Computed values

According to LDA, SnSiO4 [P-6m2] has a mean electron effective mass of 0.57 m_e.
At the LDA level, trigonal Mg₃CdS₃Te [P3m1, No. 156] (biaxial ε∥ = +1%, (0001) plane) shows a mean electron effective mass of 0.18 m_e.
According to PBEsol, cubic PbF₂ (plumbous fluoride) [Fm3̄m, No. 225] has a mean electron effective mass of 0.68 m_e.
According to PBE+D3(BJ), trigonal ZrHf₂S₅Se [P3m1, No. 156] (biaxial ε∥ = +0.75%, (0001) plane) has a mean electron effective mass of 0.67 m_e.
At the LAK level, cubic TaScSn₂O₆ [Fm3̄m, No. 225] (external pressure of 20 GPa) shows a mean electron effective mass of 0.27 m_e.
According to PBE, tetragonal CdLi₂SiS₄ [I4̄, No. 82] has a mean electron effective mass of 0.36 m_e.
At the PBEsol level, rhombohedral Al₇Te₁₀ [R32, No. 155] (biaxial ε∥ = +0.5%, (101̄0) plane) (remark: doubtful: the k-points may have missed a band edge, or a crossing of bands) shows a mean electron effective mass of 0.73 m_e.
According to r2SCAN, Mg2STe [P4/mmm] (at 8 GPa) has a mean electron effective mass of 0.28 m_e.